Simulation summary

Task: estimate the PBEsol on HSE06 geometries result for Al on Y's site next to N on O's site in cubic Y2O3 in Ia-3 (charge 0, spin 1/2, on the Y site with 6 O at a mean 2.28 Å, about C1 symmetry, nucleus: Y with 5 O at 2.23 to 2.34 Å and 1 N at 2.46 Å, 2.46 Å from the atom with the most spin) (remark: the isotropic part lacks core polarization).
Answer: ⁸⁹Y Fermi contact coupling a_iso 5.65 MHz and anisotropic ⁸⁹Y hyperfine parameter b (A∥ = a + 2b) -0.19 MHz